Simulation summary

Q: What does PBEsol+DMFT give for RbCuMnTe2 (I-4m2) (+2.4% uniaxial strain along [001], other dimensions held)?
A: The largest lasting moment of a d shell in the paramagnet is 4.768 μB and the largest instantaneous moment of a d shell is 4.793 μB.

Q: What does PBEsol+DMFT give for rhombohedral BaIrRh<sub>2</sub>In<sub>4</sub> (#166) (+1.5% isotropic strain within the (11-20) plane)?
A: The largest lasting moment of a d shell in the paramagnet is 0.066 μB, the largest instantaneous moment of a d shell is 1.141 μB and the mass enhancement of the quasiparticles is 1.060.

Q: What does PBEsol+DMFT give for Hf8Cr (I4/mmm)?
A: The largest lasting moment of a d shell in the paramagnet is 0.728 μB, the largest instantaneous moment of a d shell is 2.070 μB and the mass enhancement of the quasiparticles is 1.106.

Q: What does PBEsol+DMFT give for Zr3FeSe6 (R-3)?
A: The largest lasting moment of a d shell in the paramagnet is 2.808 μB and the largest instantaneous moment of a d shell is 2.918 μB.

Task: estimate the PBEsol+DMFT result for tetragonal TiTaNiGe<sub>5</sub> (#123).
Answer: largest lasting moment of a d shell in the paramagnet 0.123 μB, largest instantaneous moment of a d shell 1.646 μB and mass enhancement of the quasiparticles 1.123

Task: estimate the PBEsol+DMFT result for WC-type VC.
Answer: largest lasting moment of a d shell in the paramagnet 0.266 μB, largest instantaneous moment of a d shell 1.744 μB and mass enhancement of the quasiparticles 1.258

Q: What does PBEsol+DMFT give for tetragonal TaCrIr<sub>6</sub> (#123)?
A: The largest lasting moment of a d shell in the paramagnet is 1.292 μB, the largest instantaneous moment of a d shell is 2.383 μB and the mass enhancement of the quasiparticles is 1.757.

Task: estimate the PBEsol+DMFT result for HfVS3Te (P3m1).
Answer: largest lasting moment of a d shell in the paramagnet 1.210 μB, largest instantaneous moment of a d shell 2.127 μB and mass enhancement of the quasiparticles 2.277